A barium substitutional on molybdenum (Ba_Mo) in 2H-MoSe2 was studied in HSE06, where its nearest-neighbour distance dNN of Ba (neighbour: Se), charge -2 equals 2.89 angstrom and its off-center distance of the Ba dopant, charge state -2 equals 0.02 angstrom.